Computed values

compound & space group & system & functional & result \\
\hline
Li2Mg3Si2(0001) surface & R3m & - & r2SCAN+rVV10 & surface energy 0.67 J/m² \\
LaPt2Ge2 & P4/nmm & - & r2SCAN+rVV10 & formation energy -1.03 eV per atom \\
Ag2HgGeTe4 & I-4 & - & HSE06 & calculated least direct gap 0.54 eV \\
K3InP2(110) surface & Ibam & - & r²SCAN & surface energy 0.35 J/m² \\
Ti4Cd2O(100) surface & C2/m & - & r²SCAN & surface energy 1.46 J/m² \\
Fe3NiAs4 & Pm & (001) surface & r2SCAN+rVV10 & surface energy 1.40 J/m² \\
Hf5Ga2C3 & R-3m & - & r²SCAN & volume 15.5 Å³ per atom \\
Y3HgSe2 & P-3m1 & - & r2SCAN+rVV10 & density 6.92 g/cm³; energy above competing phases 22 meV/atom; cohesive energy 4.77 eV/atom; states at Fermi level 0.41 per eV per atom \\
Nb3AsTe3 & P63/m & (10-10) surface & RPBE & adsorption energy of H by RPBE -0.54 eV; adsorption energy of N by RPBE -0.59 eV; adsorption energy of H less that of N by RPBE 0.05 eV \\
LaRhGe2 & Cmcm & - & r²SCAN & volume 20.7 Å³ per atom \\
Zr2Co2Zn & P4/mbm & - & r²SCAN & density 7.51 g/cm³; energy above competing phases 84 meV/atom; cohesive energy 4.69 eV/atom; states at Fermi level 0.58 per eV per atom \\
PdCu3Au4 & P4/mmm & - & r²SCAN & net magnetic moment 0.00 μB per atom \\